Computed values

cubic yttrium(III) oxide, vacancy–N complex (V_O–N_O) / DFT-r2SCAN (remark: N_O–v_O(+5) may not be converged) / transition level ε(5+/4+) measured from the VBM: -0.38 eV
LaPd4In2(110) slab in No. 139, LaPd2 termination above Pd / DFT-r2SCAN / electron work function: 3.49 eV
copper iron tin selenide (Cu2FeSnSe4) in No. 121, (110) surface, half a layer of Se termination above FeSnSe2, from the bulk band edges / DFT-HSE06 / E_vac − E_VBM: 5.57 eV
Sc3ZrN4(010) slab in No. 65, ScZrN2 termination above Sc2N2 / DFT-r2SCAN / electron work function: 2.06 eV
cubic zinc monoselenide, N–Al complex (N_Se–Al_Zn) / DFT-r2SCAN / minimum energy found with respect to the nearest pair for charge 0 and defect–defect distance 4.7 Å: 0.61 eV
alpha-aluminium oxide in No. 167, H–Mg complex (H_i–Mg_Al) / DFT-r2SCAN / binding energy of the complex (Mg_Al^- + H_i^+ ⇌ (Mg_Al-H_i)^0, energy released on pairing): 0.76 eV / binding energy of the complex (Mg_Al^- + H_i^- ⇌ (Mg_Al-H_i)^2-, energy released on pairing): -0.33 eV
Ba2V3O9 in No. 4, v_Ba migration, ion charge: 2, path: the easiest / r²SCAN+U on a learned potential's paths / Em: 1.28 eV
Ag2CdSiTeSe3 in Cm, Ag vacancy, in the growth that favours it most / r²SCAN+rVV10 with HSE06 band edges / defect formation energy at mid-gap: -0.07 eV
Ba2Ni5Ge4(20-1) slab in No. 12, Ni termination above Ba / DFT-r2SCAN / electron work function: 3.18 eV
CdGa4As4Se in No. 160, excess electron self-trapped as a small polaron / DFT-r2SCAN (remark: no self-trapped carrier was found) / self-trapping energy EST: 0.00 eV
Cu2ZnSiSe0.417S3.583 in No. 31, statistically disordered mixed crystal / DFT-r2SCAN / energy of mixing: 2.9 meV/atom / alloy interaction parameter: 0.062 eV per shared site / calculated density: 4.19 g/cm3 / relative excess volume V^E/V_Vegard: 0.0 %
sodium ditellurite (Na2Te2O5) in No. 15, N replacing O (N_O), Wyckoff position 8f (0.15, 0.5, 0.25), at the chemical potential limit most favorable to the defect / r²SCAN with HSE06 band edges (remark: further charges may be stable) / formation energy at the VBM for charge state +3: 0.68 eV / formation energy at the VBM for charge state +2: 2.08 eV / formation energy at the VBM for charge state +1: 3.51 eV / formation energy at the VBM for charge state 0: 3.99 eV / formation energy at the VBM for charge state -1: 4.93 eV
Mg6CdZnO8 in No. 123, Li replacing Zn (Li_Zn) / DFT-HSE06 / transition level ε(0/-) measured from the VBM: 0.04 eV / transition level ε(0/-) measured down from the CBM: 2.92 eV
ScAlTeO6 in No. 163, antisite Te on the Al sublattice (Te_Al), at the chemical potential limit most favorable to the defect / r²SCAN with HSE06 band edges (remark: further charges may be stable) / formation energy at the VBM for charge state +3: -5.39 eV / formation energy at the VBM for charge state +2: -2.44 eV / formation energy at the VBM for charge state +1: 0.17 eV
Pd5AuGe(112) slab in No. 123, 2 Pd termination above PdAuGe / DFT-r2SCAN / outward shift δz of outer Pd atoms with respect to mid-slab: -0.06 Å
SrLaAsSe in No. 160, La monovacancy (V_La), at the chemical potential limit most favorable to the defect / r²SCAN+rVV10 with HSE06 band edges / formation energy at the VBM for charge state +3: 1.78 eV / formation energy at the VBM for charge state +2: 1.92 eV / formation energy at the VBM for charge state +1: 2.52 eV / formation energy at the VBM for charge state -1: 4.57 eV / formation energy at the VBM for charge state -2: 5.26 eV / formation energy at the VBM for charge state -3: 5.94 eV
Cu2CdSnSe2S2 in No. 42, Cu monovacancy (V_Cu) / r²SCAN with HSE06 band edges / transition level ε(0/-) measured from the VBM: 0.05 eV / transition level ε(0/-) measured down from the CBM: 0.81 eV
orthorhombic vanadia in No. 59, C replacing O (C_O), Wyck. 2a, frac. coords. 0.25 0.25 1.01 / r²SCAN+rVV10 with HSE06 band edges (remark: further charges may be stable) / transition level ε(4+/3+) measured from the VBM: 1.68 eV / transition level ε(4+/3+) measured down from the CBM: 1.59 eV
α-tellurium(IV) oxide(100) slab, Te termination above O / DFT-r2SCAN / mean in-plane tensile surface stress: 0.4 N/m
CuZnGaSe3 in No. 8, Cu monovacancy (V_Cu) / r²SCAN with HSE06 band edges / transition level ε(0/-) measured from the VBM: 0.04 eV / transition level ε(0/-) measured down from the CBM: 1.15 eV
AgInSeS in Cc / r²SCAN+rVV10 / volume: 25.8 Å³ per atom
La6AsTe3S2(010) slab in No. 12, La2TeS termination above La2AsTe / r²SCAN+rVV10 / electron work function: 2.45 eV
AgPS in No. 62, Br replacing S (Br_S) / r²SCAN with HSE06 band edges / transition level ε(+/0) measured from the VBM: 0.41 eV / transition level ε(+/0) measured down from the CBM: 0.48 eV / transition level ε(0/-) measured from the VBM: 0.60 eV / transition level ε(0/-) measured down from the CBM: 0.29 eV
zinc-blende GaAs in F-43m, Be on Ga's site next to Te on As's site / DFT-r2SCAN / minimum energy found with respect to the nearest pair for charge 0 and defect–defect distance 4.7 Å: 0.22 eV